{"compound": "a-MoO3 surface (4.1 OH nm⁻²) representing the native oxide of molybdenum", "system": "reaction O-H* + MoO2Cl2 → O-MoO2Cl* + HCl at a full inhibitor layer of pyridine (bound by pyridine → C5H4N* + H*; 2.0 per nm²), 1.46 nm² supercell", "method": "r2SCAN+rVV10", "remark": "not checked against measurements; from a constrained structure, not a true saddle; one patch of a glass that a learned potential made", "TS energy relative to separated reactants [eV]": -0.79, "transition-state destabilization by the inhibitor (positive if raised), inhibited minus uninhibited surface at their respective best sites [eV]": -0.82}
{"compound": "clean c-TaN(100), distorted", "system": "reaction EtOH → OEt* + H* (by O-H scission, on the surface's metal atoms; EtOH = ethanol), 1.54 nm² supercell", "method": "rev-vdW-DF2//r2SCAN+rVV10", "remark": "not checked against measurements; a structure isn't fully relaxed; its electronic state is in doubt; the ideal slab's distortion is peculiar to this cell", "E(adsorbed products) − E(separated reactants) [eV]": -2.22}
{"compound": "bare W(110)", "system": "reaction Hf(NMe2)4 → Hf(NMe2)3* + NMe2* (Hf(NMe2)4 = tetrakis(dimethylamido)hafnium) at a full inhibitor layer of (dimethylamino)dimethyl(octyl)silane (bound by SiMe2(nOct)(NMe2) → SiC11H26N* + CH3*; 1.3 per nm²), 1.48 nm² cell, gas at 10 Pa", "method": "transition-state theory on rev-vdW-DF2//r2SCAN+rVV10", "remark": "not checked against measurements; an unconfirmed saddle; its electronic state is in doubt; the inhibitors move aside, over an unknown barrier; with estimated vibrations", "log10 of the first-order rate constant for reaction of the adsorbed species, in s⁻¹, at 250 °C": -11.2}
{"compound": "bare Pt(111) surface", "system": "reaction C4H7O* + H2 → butanal + H* at a full inhibitor layer of butanal (bound by butanal → C4H7O* + ½ H2; 5.4 per nm²), 1.67 nm² supercell", "method": "r2SCAN+rVV10", "remark": "this method missed its lab check on layers' densities and losses; a barrierless path may exist; a higher saddle may lie on the way; an unconfirmed saddle", "TS energy relative to separated reactants [eV]": 0.44}
{"compound": "bare TiN(100)", "system": "reaction Ru(tmm)(CO)3 → Ru(tmm)(CO)2* + CO* (Ru(tmm)(CO)3 = tricarbonyl(trimethylenemethane)ruthenium) at a full inhibitor layer of butanoic acid (bound by nPrCOOH → C4H7O2* + ½ H2; 5.6 per nm²), 1.78 nm² cell", "method": "optB88-vdW//r2SCAN+rVV10", "remark": "not checked against measurements; from a constrained structure, not a true saddle; its electronic state is in doubt", "activation barrier relative to the adsorbed state [eV]": 4.86}
{"compound": "bare Mo(110) surface", "system": "reaction CH3O3S* → CH3O2S* + O* at a full inhibitor layer of methanesulfonic acid (bound by MeSO3H → CH3SO3* + ½ H2; 5.9 per nm²), 1.54 nm² supercell", "method": "r2SCAN+rVV10", "Bader net atomic charge of the reacting Mo at the saddle point [e]": 0.30, "Bader net atomic charge of the reacting S at the saddle point [e]": 2.41, "Bader net atomic charge of the reacting O at the saddle point [e]": -0.87}
{"compound": "chlorinated monoclinic HfO2(-111), with 2.3 terminal Cl and 6.9 bridging Cl per nm²", "system": "Mo(CO)6 adsorbed, 1.31 nm² cell", "method": "rev-vdW-DF2//r2SCAN+rVV10", "remark": "not checked against measurements; includes the strain of a crowded layer", "energy of molecular adsorption, with negative values meaning bound [eV]": -0.39}
{"compound": "OH/H2O-terminated GaN(0001), with OH on 3/4 and H2O on 1/4 of the topmost Ga atoms", "system": "reaction O-H* + HfCl4 → O-HfCl3* + HCl, surface cell area 1.05 nm², p = 10 Pa", "method": "transition-state theory on r2SCAN+rVV10", "remark": "not checked against measurements; other bonds change too; the polar slab has an unscreened field; the slab has a lower form", "Arrhenius-form activation energy for release of the gaseous product from the surface at 250 °C [eV]": 0.29, "log10(ν_des / s⁻¹) of the gaseous product at 250 °C": 14.4, "log10 of the desorption rate constant of the gaseous product in s⁻¹ at 250 °C": 11.7}
{"compound": "Ru(0001), with a quarter layer of O in hcp hollows (2×2)", "system": "MoO2Cl2 adsorbed on a full inhibitor layer of butanethiol (bound by BuSH → C4H9S* + ½ H2; 5.7 per nm²), 1.76 nm² cell, gas at 10 Pa", "method": "transition-state theory on r2SCAN+rVV10", "remark": "not checked against measurements; with estimated vibrations", "base-10 logarithm of the equilibrium fractional coverage of the intact adsorbate at 400 °C, without reactions": -8.8}
{"compound": "bare Co(0001) surface", "system": "reaction HfCp2Me2 → C12H15Hf* + H* (by C-H scission; HfCp2Me2 = bis(cyclopentadienyl)dimethylhafnium), surface cell area 0.84 nm², p = 10 Pa", "method": "transition-state theory on optB88-vdW//r2SCAN+rVV10", "remark": "r2SCAN+rVV10 missed its lab check on sticking probabilities; assumes that the H is carried off; crowded by its periodic images; other bonds change too", "log10 of the net rate per site in s⁻¹ at 150 °C, for this reaction in the absence of competing ones": 4.1, "log10 of the net rate per site in s⁻¹ at 250 °C, for this reaction in the absence of competing ones": 4.1, "log10 of the net rate per site in s⁻¹ at 350 °C, for this reaction in the absence of competing ones": 3.9, "log10 of the net rate per site in s⁻¹ at 450 °C, for this reaction in the absence of competing ones": 3.3}
{"compound": "bare Cu(111) surface", "system": "(cyclopentadienyl)trimethoxohafnium adsorbed on a full inhibitor layer of aniline (bound by aniline → C6H6N* + ½ H2; 5.4 per nm²), 1.48 nm² supercell", "method": "r2SCAN+rVV10", "remark": "not checked against measurements", "energy of molecular adsorption, with negative values meaning bound [eV]": -0.53}
{"compound": "amorphous Al2O3 with 7.2 OH per nm²", "system": "reaction WF6 → WF5* + F* at a full inhibitor layer of (dimethylamino)trimethylsilane (bound by SiMe3(NMe2) + H* → SiC3H9* + C2H7N; 2.7 per nm²), 1.11 nm² cell, gas at 10 Pa", "method": "transition-state theory on HSE06-D3(BJ)//r2SCAN+rVV10", "remark": "not checked against measurements; one patch of a glass that a learned potential made; the product can fall back, so it assumes a further step that takes 1 s; the slab has a lower form; with estimated vibrations", "log10 of the net rate per site in s⁻¹ at 250 °C, for this reaction in the absence of competing ones": -22.3, "log10 of the net rate per site in s⁻¹ at 400 °C, for this reaction in the absence of competing ones": -20.3, "log10 of the net rate per site in s⁻¹ at 550 °C, for this reaction in the absence of competing ones": -19.0}